Computed values

crystal, symmetry, system, method, remark, work function Φ [eV]
Ta2N, #164, "isolated 0.71 nm thick (10-10) slab, 8-atomic-layer slab with two Ta-terminated surfaces, each cleaved 0.89 Å above the underlying Ta layer", PBEsol on rescaled r2SCAN geometries, this method missed its lab check on elements' work functions, 4.27